Calculated properties

NbCr2 contact on Ge(111)
functional: r2SCAN with HSE06 band edges
remark: this method failed its lab check
electron barrier height: 0.37 eV
hole barrier height: 0.28 eV

Ni3Sn4 contact on AlGaN2(000-1)
functional: r2SCAN with HSE06 band edges
remark: this method failed its lab check
electron barrier height: 2.22 eV
hole barrier height: 1.96 eV